DFT results

Task: estimate the DFT-PBEsol result for ScPb2NbO6 in Amm2 (-1% biaxial strain in the (001) plane).
Answer: frequency of the lowest Γ-point optical mode (negative values denote imaginary frequencies) 50.63 cm^-1, relative permittivity εr (electronic contribution, averaged over directions) 6.320 and orientationally averaged refractive index in the long-wavelength limit 2.514

Q: What does DFT-PBE give for a free-standing 2D crystal of WSeTe (+1% biaxial strain in its plane)?
A: The frequency of the lowest Γ-point optical mode (negative values denote imaginary frequencies) is 135.4 cm^-1.

Task: estimate the DFT-PBEsol result for LiInO2 in I41/amd (-3.6% biaxial strain in the (001) plane, other dimensions held).
Answer: frequency of the lowest Γ-point optical mode (negative values denote imaginary frequencies) 116.1 cm^-1

Task: estimate the DFT-r2SCAN result for SrH2 in Fm-3m.
Answer: frequency of the lowest Γ-point optical mode (negative values denote imaginary frequencies) 625.1 cm^-1

Q: What does DFT-PBEsol give for TaNb2C3 in R32?
A: The frequency of the lowest Γ-point optical mode (negative values denote imaginary frequencies) is 160.2 cm^-1.

Task: estimate the DFT-r2SCAN result for RuCoAl₂ in P4/mmm, #123 (-2.4% biaxial strain in the (001) plane).
Answer: frequency of the lowest Γ-point optical mode (negative values denote imaginary frequencies) 196.0 cm^-1

Task: estimate the PBE+D3 result for TlAlPAs in P3m1, #156.
Answer: frequency of the lowest Γ-point optical mode (negative values denote imaginary frequencies) 46.33 cm^-1

Q: What does DFT-PBE give for Co2RuSi in Fm-3m?
A: The frequency of the lowest Γ-point optical mode (negative values denote imaginary frequencies) is 182.2 cm^-1.

Q: What does PET-MAD-S 1.6+D3(BJ) (machine-learned potential) give for wurtzite AlP in P63mc?
A: The frequency of the lowest Γ-point optical mode (negative values denote imaginary frequencies) is 112.2 cm^-1.

Task: estimate the DFT-PBEsol result for ZnSiN2 in R3m (-2.4% biaxial strain in the (0001) plane, other dimensions held).
Answer: frequency of the lowest Γ-point optical mode (negative values denote imaginary frequencies) 156.7 cm^-1

Task: estimate the MACE-MPA-0+D3(BJ) (machine-learned potential) result for 2H-tungsten(IV) selenide in P6₃/mmc, #194 (-2.4% uniaxial strain along [0001]).
Answer: frequency of the lowest Γ-point optical mode (negative values denote imaginary frequencies) 23.21 cm^-1

Q: What does PET-MAD-S 1.6 (machine-learned potential) give for Al₃AsSb₂ in Imm2, #44?
A: The frequency of the lowest Γ-point optical mode (negative values denote imaginary frequencies) is 67.73 cm^-1.